DFT-PBE predicts that Si2Ge3C3 (R3m) has a ρ of 4.564 g/cm³, a mean nearest-neighbour distance of 2.037 angstrom, an a-axis length of 6.810 angstrom, a lattice parameter c of 8.426 angstrom, a mean bond length at the Si site for 4-fold coordination of 2.138 angstrom and a mean bond length at the Ge site for 4-fold coordination of 2.118 angstrom.